When O-deficient site (V_O) with added N close to the a-Hf<sub>0.5</sub>Zr<sub>0.5</sub>O<sub>2</sub>/a-SiO<sub>2</sub> interface (1.2 angstroms inside the Hf<sub>0.5</sub>Zr<sub>0.5</sub>O<sub>2</sub> (amorphous) from interface 1) is calculated with r2SCAN (remark: one site in one model; a nearby site is lower; a lower state of another sort isn't counted; a lower structure may be missing; not checked against measurements), the passivation reaction energy (negative if exothermic) exchanging atoms with N2 molecules (Fermi level at mid-gap of amorphous Hf0.5Zr0.5O2) is -0.08 eV and the passivation reaction energy (negative if exothermic) from NH3, releasing 3/2 H2 (Fermi level at mid-gap of amorphous Hf0.5Zr0.5O2) is 0.91 eV.